Calculated properties

Ru2Pd3Sb5 (C2/m) was studied in r²SCAN+rVV10, where its density equals 9.62 g/cm³, its energy above competing phases equals 55 meV/atom, its cohesive energy equals 4.38 eV/atom and its states at Fermi level equals 0.38 per eV per atom. GeMoO5 (C2/c) (spin-restricted) was studied in r²SCAN+rVV10, where its formation energy equals -1.86 eV per atom. Within r²SCAN, Co8Ge (I4/mmm) is found to have a volume of 11.2 Å³ per atom. ZnZrTe3 (Pm) was studied in r²SCAN+rVV10, where its formation energy equals -0.82 eV per atom.